{"formula": "non-crystalline InGaZnO4", "case": "O atom (bonded to 1 In, 1 Ga and 1 Zn; 3.53 Å from the defect) at an O vacancy holding one H (charge -1; as H on metal; the missing O was bonded to 1 In and 3 Zn; nearest metals In at 1.4 Å, Zn at 2.2 Å, Zn at 2.4 Å, Zn at 3.0 Å and In at 3.2 Å)", "xc": "HSE06 on r2SCAN geometries", "remark": "such values missed their lab check; a learned potential made the glass; metals trap two of the electrons, and in HSE06 such forms are almost never as stable as charge +1; includes a lasting rearrangement of the glass", "¹⁷O QCC (C_Q) [MHz]": 4.20}